Calculated properties

According to r²SCAN+U, LiMnScCl6 (P-31c) has an average on-site plus induced spin moment μs per Mn of 5 Bohr magnetons.
According to r²SCAN+rVV10, AuSe6Br2 (P-1) has an electron band mass of 2.70 m_e.
At the DFT (r2SCAN) level, SrRh (P63/mmc) (remark: metallic, and in good metals electrons carry most of the heat) shows a ratio of bulk to shear moduli (K/G) of 2.36, a longitudinal speed of sound of 3.99 km/s, a transverse sound velocity of 2.07 km/s, a mean sound velocity vm of 2.32 km/s, a Debye characteristic temperature of 229 K and a glass limit of κ_lat of 0.50 W m⁻¹ K⁻¹.
At the DFT (r2SCAN) level, Y2NiIrIn4 (Amm2) shows an average interband contribution to Im(ε) in the 800–2500 nm range of 29.
At the hybrid DFT (HSE06) level, Ba2ZnRhO6 (Fm-3m) shows a theoretical bandgap of 1.19 eV.
At the DFT (r2SCAN) level, La5Au2Ga (I4/mcm) shows a product of resistivity and electron mean free path along the least favourable axis of 26.2 ×10⁻¹⁶ Ω m² and a spin polarisation of the current of -3 %.
According to r²SCAN+rVV10, CoPdTe4 (C2/m) has an unscreened Drude plasma energy of 4.16 eV, a lowest of the three principal unscreened plasma energies of 3.27 eV, a lowest plasmon energy of 18.20 eV, a −ε′/ε″ (633 nm) of 0.22, a fraction of incident sunlight absorbed by an opaque specimen of 38 % and a T_lum (film thickness 10 nm) of 22 %.
According to DFT (r2SCAN), Hf2NbAg (P4/mmm) has a minimum Hf–Nb interatomic distance of 2.91 Å and a minimum Hf–Ag interatomic distance of 2.99 Å.
According to r²SCAN shifted to the HSE06 gap, BiP3O9 (C2221) has a static index of refraction (electronic only) of 1.71, an optical dielectric constant of 2.93, an index of refraction n for 589 nm light of 1.73, a birefringence in the long-wavelength limit of 0.012, a refractive-index anisotropy at 589 nm of 0.012 and an Abbe coefficient of 51.
At the DFT (r2SCAN) level, Cu2SO4 (dicopper sulfate) (C2/c) shows an electron band mass of 0.77 m_e.
At the DFT (r2SCAN) level, Dy5Mg24 (I-43m) shows a heat of formation of -0.06 eV atom⁻¹.
At the DFT (r2SCAN) level, Ba2ZnIn (P4/mmm) shows a Drude plasma frequency of 3.34 eV, a Fermi-surface rms average of vF of 4.65 ×10⁵ m/s, a product of electrical resistivity ρ and carrier mean free path λ of 23.7 ×10⁻¹⁶ Ω m², a minimum unscreened plasma frequency of 2.81 eV, a Drude plasma energy (maximum over directions) of 4.19 eV and a best-axis ρλ of 14.9 ×10⁻¹⁶ Ω m².